formula, space group, case, theory, remark, result
a-In–Ga–Zn–O with cation ratio In:Ga:Zn = 2:1:1, -, "In atom (with a share of the trapped electrons; neighbours O at 2.21, 2.23, 2.28 and 2.49 Å; nearest metal Zn at 2.86 Å; 4.08 Å from the defect) at interstitial H (charge -1; as a hydroxyl; nearest metals Ga at 2.3 Å, Ga at 2.4 Å, Zn at 2.6 Å, Zn at 2.6 Å and Zn at 2.6 Å)", HSE06 ΔSCF on r2SCAN geometries, "not checked against measurements; a learned potential made the glass; it may ionize in a larger cell; metals trap two of the electrons, and in HSE06 such forms are almost never as stable as charge +1; without the cell's charged background, about 0.2 eV higher per unit of positive charge", core-level In 3d binding-energy shift (relative to its element's mean in the defect-free film) -0.61 eV
amorphous indium-gallium oxide (3:1 In:Ga), -, "In atom (neighbours O at 2.15, 2.18, 2.23, 2.24, 2.27 and 2.36 Å; nearest metal Ga at 3.22 Å; 2.99 Å from the defect) at interstitial H (charge +1; as a hydroxyl; nearest metals In at 2.6 Å, In at 2.7 Å, In at 2.8 Å, In at 2.9 Å and In at 3.0 Å)", r2SCAN ΔSCF, "not checked against measurements; a learned potential made the glass; includes a lasting rearrangement of the glass; without the cell's charged background, about 0.2 eV higher per unit of positive charge", core-level In 3d binding-energy shift (relative to its element's mean in the defect-free film) 0.54 eV
amorphous InGaZnO4 quenched at 3 K/ps, -, "In atom (with a share of the trapped electrons; neighbours O at 2.13, 2.15, 2.19 and 2.33 Å; nearest metal Ga at 2.73 Å; 4.96 Å from the defect) at an O vacancy holding one H (charge -1; as H on metal; the missing O was bonded to 3 Ga; nearest metals Ga at 1.9 Å, Ga at 2.4 Å, Ga at 2.5 Å, Ga at 2.7 Å and Zn at 3.4 Å)", HSE06 ΔSCF on r2SCAN geometries, "not checked against measurements; a learned potential made the glass; it may ionize in a larger cell; metals trap two of the electrons, and in HSE06 such forms are almost never as stable as charge +1; without the cell's charged background, about 0.2 eV higher per unit of positive charge", core-level In 3d binding-energy shift (relative to its element's mean in the defect-free film) -0.38 eV
a-In–Ga–Zn–O with cation ratio In:Ga:Zn = 10:1:1, -, nearest metal to an H on metal at interstitial H (charge -1), r2SCAN ΔSCF, "not checked against measurements; a learned potential made the glass; without the cell's charged background, about 0.2 eV higher per unit of positive charge; some sites include a lasting rearrangement of the glass; most sites probably have a lower form", "core-level In 3d binding-energy shift (relative to its element's mean in the defect-free film, mean over 14 sites where that is In) -0.12 eV; core-level In 3d binding-energy shift (relative to its element's mean in the defect-free film, lowest of 14 sites where that is In) -0.57 eV; core-level In 3d binding-energy shift (relative to its element's mean in the defect-free film, highest of 14 sites where that is In) 0.20 eV; core-level In 3d binding-energy shift (relative to its element's mean in the defect-free film, mean over the 4 sites where it's bonded to 4 O and 1 H) 0.04 eV; core-level In 3d binding-energy shift (relative to its element's mean in the defect-free film, mean over the 10 sites where it's bonded to 5 O and 1 H) -0.19 eV"
amorphous indium-gallium oxide (1:1 In:Ga), -, "In atom (with a share of the trapped electrons; neighbours O at 2.08, 2.11 and 2.27 Å; nearest metal Ga at 2.65 Å; 1.47 Å from the defect) at an O vacancy holding one H (charge -1; as H on metal; the missing O was bonded to 1 In and 2 Ga; nearest metals In at 1.5 Å, Ga at 1.7 Å, Ga at 2.7 Å, Ga at 3.5 Å and In at 3.7 Å)", LAK ΔSCF on r2SCAN geometries, "not checked against measurements; a learned potential made the glass; metals trap two of the electrons, and in HSE06 such forms are almost never as stable as charge +1; without the cell's charged background, about 0.2 eV higher per unit of positive charge", core-level In 3d binding-energy shift (relative to its element's mean in the defect-free film) -0.29 eV
amorphous In-Zn oxide (In:Zn = 2:1), -, "In atom (with a share of the trapped electrons; neighbours O at 2.16, 2.17, 2.31 and 2.36 Å; nearest metal In at 3.04 Å; 2.89 Å from the defect) at interstitial H (charge -1; as a hydroxyl; nearest metals In at 2.3 Å, Zn at 2.3 Å, In at 2.4 Å, In at 2.5 Å and In at 2.9 Å)", LAK ΔSCF on r2SCAN geometries, "not checked against measurements; a learned potential made the glass; it may ionize in a larger cell; metals trap two of the electrons, and in HSE06 such forms are almost never as stable as charge +1; includes a lasting rearrangement of the glass; without the cell's charged background, about 0.2 eV higher per unit of positive charge", core-level In 3d binding-energy shift (relative to its element's mean in the defect-free film) -0.70 eV
amorphous In-Ga-Zn oxide (In:Ga:Zn = 1:2:1), -, "In atom (neighbours O at 2.04, 2.13, 2.25 and 2.40 Å; H at 1.78 Å; nearest metal Ga at 3.05 Å; 1.78 Å from the defect) at interstitial H (charge -1; as H on metal; nearest metals In at 1.8 Å, In at 2.6 Å, In at 3.2 Å, In at 3.4 Å and Ga at 3.4 Å)", r2SCAN ΔSCF, "not checked against measurements; a learned potential made the glass; usually not the lowest form at this charge; without the cell's charged background, about 0.2 eV higher per unit of positive charge", core-level In 3d binding-energy shift (relative to its element's mean in the defect-free film) 0.21 eV
amorphous In-Ga-Zn oxide (In:Ga:Zn = 3:1:2), -, "In atom (with a share of the trapped electrons; neighbours O at 2.13, 2.13, 2.22, 2.52 and 2.63 Å; nearest metal In at 3.15 Å; 1.77 Å from the defect) at an O vacancy (charge 0; the missing O was bonded to 3 In; nearest metals In at 1.8 Å, In at 1.8 Å, In at 2.1 Å, Ga at 3.6 Å and Zn at 3.7 Å)", HSE06 ΔSCF on r2SCAN geometries, not checked against measurements; a learned potential made the glass, core-level In 3d binding-energy shift (relative to its element's mean in the defect-free film) -0.42 eV
a-HfO2-coated a-InGaZnO4, -, In atom (bonded to 5 O at 2.07 to 2.21 Å; 2.6 Å from the defect's centre; 4.5 Å into the amorphous InGaZnO4 from the interface) at an O vacancy (charge +2; 5.2 Å into the amorphous InGaZnO4 from the interface) in a stack, r2SCAN ΔSCF on HSE06 geometries, atoms' shifts narrowly missed their lab check; one small model of the interface; includes a wider rearrangement of the stack; atoms move off their sites, core-level In 3d binding-energy shift (relative to the same atom without the defect) 0.52 eV
a-In–Ga–Zn–O with cation ratio In:Ga:Zn = 3:1:1, -, "In atom (with a share of the trapped electrons; neighbours O at 2.16, 2.18, 2.18 and 2.59 Å; nearest metal Zn at 3.03 Å; 2.01 Å from the defect) at an O vacancy (charge 0; the missing O was bonded to 2 In and 1 Zn; nearest metals In at 2.0 Å, Zn at 2.1 Å, In at 2.6 Å, In at 2.7 Å and Ga at 3.4 Å)", LAK ΔSCF on r2SCAN geometries, not checked against measurements; a learned potential made the glass; it may ionize in a larger cell, core-level In 3d binding-energy shift (relative to its element's mean in the defect-free film) -0.70 eV
a-HfO2-coated a-In3GaZn2O8, -, In atom (bonded to 5 O at 2.08 to 2.20 Å; 2.2 Å from the defect's centre; 2.4 Å into the amorphous In3GaZn2O8 from the interface) at an O vacancy (charge 0; 1.6 Å into the amorphous In3GaZn2O8 from the interface) in a stack, r2SCAN ΔSCF on HSE06 geometries, atoms' shifts narrowly missed their lab check; one small model of the interface, core-level In 3d binding-energy shift (relative to the same atom without the defect) -0.15 eV
amorphous In-Ga-Zn oxide (In:Ga:Zn = 2:2:1), -, "In atom (neighbours O at 2.07, 2.08, 2.09, 2.20 and 2.23 Å; nearest metal Ga at 2.95 Å; 3.64 Å from the defect) at interstitial H (charge +1; as a hydroxyl; nearest metals In at 2.4 Å, In at 2.6 Å, Ga at 2.7 Å, In at 3.1 Å and In at 3.3 Å)", HSE06 ΔSCF on r2SCAN geometries, "not checked against measurements; a learned potential made the glass; includes a lasting rearrangement of the glass; without the cell's charged background, about 0.2 eV higher per unit of positive charge", core-level In 3d binding-energy shift (relative to its element's mean in the defect-free film) 0.20 eV
amorphous In-Zn oxide (In:Zn = 1:3), -, "In atom (with a share of the trapped electrons; neighbours O at 2.07, 2.12, 2.15 and 2.21 Å; nearest metal Zn at 2.84 Å; 2.03 Å from the defect) at an O vacancy (charge 0; the missing O was bonded to 2 In and 2 Zn; nearest metals Zn at 1.6 Å, In at 2.0 Å, Zn at 2.2 Å, In at 2.6 Å and Zn at 2.7 Å)", HSE06 ΔSCF on r2SCAN geometries, not checked against measurements; a learned potential made the glass; it may ionize in a larger cell, core-level In 3d binding-energy shift (relative to its element's mean in the defect-free film) -0.43 eV
amorphous In-Ga-Zn oxide (In:Ga:Zn = 4:2:3), -, "In atom (with a share of the trapped electrons; neighbours O at 2.12, 2.15, 2.19, 2.36 and 2.42 Å; nearest metal Zn at 2.78 Å; 4.71 Å from the defect) at interstitial H (charge -1; as a hydroxyl; nearest metals Ga at 2.3 Å, Zn at 2.5 Å, Zn at 2.5 Å, Zn at 2.5 Å and Ga at 2.6 Å)", LAK ΔSCF on r2SCAN geometries, "not checked against measurements; a learned potential made the glass; it may ionize in a larger cell; metals trap two of the electrons, and in HSE06 such forms are almost never as stable as charge +1; without the cell's charged background, about 0.2 eV higher per unit of positive charge", core-level In 3d binding-energy shift (relative to its element's mean in the defect-free film) -0.93 eV
amorphous SiO2 on amorphous InGaZnO4, -, In atom (bonded to 5 O at 1.99 to 2.34 Å; 2.9 Å from the defect's centre; 0.5 Å into the amorphous SiO2 from the interface) at an O vacancy with added Cl (charge +1; 0.6 Å into the amorphous InGaZnO4 from the interface) in a stack, PBEsol ΔSCF on HSE06 geometries, atoms' shifts narrowly missed their lab check; one small model of the interface; includes a wider rearrangement of the stack, core-level In 3d binding-energy shift (relative to the same atom without the defect) 0.38 eV; initial-state part of the In 3d shift (relative to the same atom without the defect) 0.41 eV; final-state (screening) part of the In 3d shift (relative to the same atom without the defect) -0.03 eV
amorphous In-Ga-Zn oxide (In:Ga:Zn = 2:1:2), -, "In atom (neighbours O at 2.05, 2.11, 2.16 and 2.19 Å; H at 1.87 Å; nearest metal Zn at 3.07 Å; 1.87 Å from the defect) at an O vacancy holding two H (charge 0; as two H on metals; the missing O was bonded to 3 In and 1 Ga; nearest metals Ga at 1.9 Å, In at 2.3 Å, In at 2.6 Å, In at 2.6 Å and Ga at 3.3 Å)", r2SCAN ΔSCF, not checked against measurements; a learned potential made the glass, core-level In 3d binding-energy shift (relative to its element's mean in the defect-free film) -0.13 eV
amorphous In2O3, -, "In atom (neighbours O at 2.10, 2.14, 2.22, 2.25, 2.29 and 2.30 Å; nearest metal In at 3.25 Å), defect-free, quenched sample 3", HSE06 ΔSCF on r2SCAN geometries, not checked against measurements; a learned potential made the glass, core-level In 3d binding-energy shift (relative to its element's mean in the defect-free film) 0.24 eV
a-In–Ga–Zn–O with cation ratio In:Ga:Zn = 1:1:2, -, "random atom, pristine", r2SCAN ΔSCF, not checked against measurements; a learned potential made the glass, "core-level In 3d binding-energy shift (relative to its element's mean in the defect-free film, mean over 12 sites) -0.11 eV; core-level In 3d binding-energy shift (relative to its element's mean in the defect-free film, lowest of 12 sites) -0.61 eV; core-level In 3d binding-energy shift (relative to its element's mean in the defect-free film, highest of 12 sites) 0.16 eV; scatter (1σ) of the core-level In 3d binding-energy shift (over 12 sites) 0.23 eV; core-level In 3d binding-energy shift (relative to its element's mean in the defect-free film, mean over the 4 sites where it's bonded to 5 O) 0.00 eV; core-level In 3d binding-energy shift (relative to its element's mean in the defect-free film, mean over the 8 sites where it's bonded to 6 O) -0.17 eV"
a-In–Ga–Zn–O with cation ratio In:Ga:Zn = 4:1:1, -, "In atom (neighbours O at 2.10, 2.11, 2.13 and 2.31 Å; H at 1.82 and 2.29 Å; nearest metal In at 3.17 Å; 1.82 Å from the defect) at an O vacancy holding two H (charge 0; as two H on metals; the missing O was bonded to 3 In and 1 Zn; nearest metals In at 2.1 Å, In at 2.1 Å, In at 2.1 Å, In at 3.3 Å and In at 3.8 Å)", HSE06 ΔSCF on r2SCAN geometries, not checked against measurements; a learned potential made the glass; includes a lasting rearrangement of the glass, core-level In 3d binding-energy shift (relative to its element's mean in the defect-free film) -0.07 eV
a-In–Ga–Zn–O with cation ratio In:Ga:Zn = 1:3:6, -, "In atom (neighbours O at 2.07, 2.14, 2.14, 2.18 and 2.22 Å; nearest metal Zn at 3.04 Å), quenched sample no. 3, free of defects", r2SCAN ΔSCF, not checked against measurements; a learned potential made the glass, core-level In 3d binding-energy shift (relative to its element's mean in the defect-free film) 0.16 eV
a-In–Ga–Zn–O with cation ratio In:Ga:Zn = 5:1:3, -, "In atom (neighbours O at 2.09, 2.22, 2.24, 2.30 and 2.45 Å; H at 1.79 Å; nearest metal In at 3.11 Å; 1.79 Å from the defect) at an O vacancy holding two H (charge 0; as two H on metals; the missing O was bonded to 3 In and 1 Zn; nearest metals In at 2.0 Å, In at 2.5 Å, Zn at 2.5 Å, In at 2.7 Å and In at 2.8 Å)", r2SCAN ΔSCF, not checked against measurements; a learned potential made the glass; includes a lasting rearrangement of the glass, core-level In 3d binding-energy shift (relative to its element's mean in the defect-free film) 0.06 eV
zinc blende InP, "F-43m, #216", "indium vacancy, charge -3, atom: In with 4 P at 2.52 to 2.60 Å, 4.0 Å from the defect", r2SCAN ΔSCF, "such values missed their lab check, which had only other elements; one k-point can split like atoms by about 0.3 eV", core-level In 3d binding-energy shift (relative to the perfect crystal) -0.86 eV; initial-state part of the In 3d shift (relative to the perfect crystal) -0.85 eV; final-state (screening) part of the In 3d shift (relative to the perfect crystal) -0.01 eV
amorphous In-Ga-Zn oxide (In:Ga:Zn = 2:1:3), -, metal atom (of those within 4 Å) whose 1s level changes most at interstitial H (charge +1), HSE06 ΔSCF on r2SCAN geometries, "not checked against measurements; a learned potential made the glass; without the cell's charged background, about 0.2 eV higher per unit of positive charge", "core-level In 3d binding-energy shift (relative to its element's mean in the defect-free film, mean over 4 sites where that is In) 0.14 eV; core-level In 3d binding-energy shift (relative to its element's mean in the defect-free film, lowest of 4 sites where that is In) -0.50 eV; core-level In 3d binding-energy shift (relative to its element's mean in the defect-free film, highest of 4 sites where that is In) 0.61 eV"